First-principles data

MgCdTe2 (space group R3m), (11-20) surface, 9.3 Å film | PBE | electron affinity 3.7 eV
galena (lead sulphide), (1 1 0)-oriented surface, 14.6 Å film | HSE06 | electron affinity 4.0 eV; vs measured: PbS (Fm-3m): electron affinity 4.6 eV (300 K)
(0001)-oriented phenacite-type germanium(IV) nitride surface, 7.7 Å film | HSE06@PBE | electron affinity 4.7 eV
(11-20)-oriented ordered GaP0.4As0.6 surface (space group R3m), 6.0 Å film | LDA | electron affinity 4.9 eV